Computed values

Ru<sub>5</sub>Rh [R32, #155], (10-10) slab, film 6.7 angstroms in thickness by PBEsol → electronic density of states near the Fermi level (within about 0.2 eV) 1.360 states/eV per atom
β-UCdO<sub>4</sub>, neutral O interstitial, supercell size: 24 atoms, reference: pure elements by PBEsol → formation energy 1.0 eV